First-principles data

We ran PET-OMat-S (machine-learned potential) on orthorhombic RuCo<sub>2</sub>NiRh<sub>2</sub>Al<sub>6</sub> (Pmm2) and found that its energy of formation is -0.78 eV per atom. When Al2PbZrO6 (R3) is calculated with RPA@r2SCAN, the energy of formation is -2.89 eV per atom. When trigonal In<sub>5</sub>AlP<sub>4</sub>Sb<sub>2</sub> (P3m1) is calculated with HSE06 hybrid DFT (remark: doubtful: it includes the strain energy of another functional's geometry), the energy of formation is -0.27 eV per atom. When rhombohedral Hg<sub>4</sub>SnS<sub>3</sub>Te<sub>2</sub> (R3m) is calculated with optB88-vdW (remark: doubtful: it includes the strain energy of another functional's geometry), the energy of formation is -0.30 eV per atom. When tetragonal V<sub>8</sub>Pt (I4/mmm) is calculated with r2SCAN meta-GGA, the energy of formation is -0.23 eV per atom. We ran r2SCAN meta-GGA on cubic LiYRhSb (F-43m) and found that its energy of formation is -0.93 eV per atom. We ran HSE06 hybrid DFT on ScPt2Cd (P4/mmm) (remark: doubtful: it includes the strain energy of another functional's geometry) and found that its energy of formation is -1.02 eV per atom. We ran r2SCAN meta-GGA on hexagonal YScCS (P6<sub>3</sub>mc) and found that its energy of formation is -1.55 eV per atom.